In the lab, Dy2O3 (Ia-3) shows a = 10.665 Å (cubic C-type (bixbyite)). We ran r2SCAN+D4 on dysprosium oxide (Dy₂O₃) (Ia3̄) and found that its cell length a is 10.576 angstrom.

Experiment gives CdSiP2 (I-42d) a = 5.678, c = 10.431 Å (chalcopyrite, 298 K). We ran HSE06+D3 on chalcopyrite cadmium silicon phosphide and found that its cell length a is 5.625 angstrom and its length of lattice vector c is 10.350 angstrom.